Calculations on hole-type charge carriers in CaS<sub>2</sub>O<sub>7</sub> (P-1) with r2SCAN with spin–orbit coupling (remark: The holes are so heavy that they may hop rather than move in bands, which the calculation assumes) yield a Seebeck coefficient at 900 K and a carrier concentration of 1e+18 cm⁻³ of 856 uV/K, a Seebeck coefficient at 900 K and a carrier concentration of 1e+19 cm⁻³ of 658 uV/K, a Seebeck coefficient at 900 K and a carrier concentration of 1e+20 cm⁻³ of 460 uV/K and a Seebeck coefficient at 900 K and a carrier concentration of 1e+21 cm⁻³ of 263 uV/K.
Calculations on hole-type charge carriers in Ba<sub>2</sub>TiS<sub>4</sub> (P2<sub>1</sub>/m) with r2SCAN with spin–orbit coupling yield a Seebeck coefficient at 900 K and a carrier concentration of 1e+18 cm⁻³ of 750 uV/K, a Seebeck coefficient at 900 K and a carrier concentration of 1e+19 cm⁻³ of 552 uV/K, a Seebeck coefficient at 900 K and a carrier concentration of 1e+20 cm⁻³ of 354 uV/K and a Seebeck coefficient at 900 K and a carrier concentration of 1e+21 cm⁻³ of 158 uV/K.
With r2SCAN with spin–orbit coupling, we obtain for electrons in CsBePO4 (Pnma) a Seebeck coefficient at 900 K and a carrier concentration of 1e+18 cm⁻³ of -549 uV/K, a Seebeck coefficient at 900 K and a carrier concentration of 1e+19 cm⁻³ of -352 uV/K and a Seebeck coefficient at 900 K and a carrier concentration of 1e+20 cm⁻³ of -169 uV/K.
Calculations on free carriers (electrons) in ZnS (P6<sub>3</sub>mc) with r2SCAN with spin–orbit coupling yield a Seebeck coefficient at 900 K and a carrier concentration of 1e+18 cm⁻³ of -428 uV/K and a Seebeck coefficient at 900 K and a carrier concentration of 1e+20 cm⁻³ of -87 uV/K.